Computed values

crystal; space group; case; functional; density of states within about 0.4 eV of the Fermi energy [states/eV per atom]
Ge4S6TeSe; -; sheet; r2SCAN+rVV10; 0.161
LaNi2Ag3; P6/mmm; Al substituting for Ni, 1 in 12; GGA-PBEsol; 0.564